DFT results

Q: What does GGA-PBEsol give for chalcopyrite ZnSiAs$_2$ (-3% biaxial strain in the (001) plane)?
A: The lowest optical-branch frequency at the BZ center (negative for an imaginary mode) is 68.09 cm-1.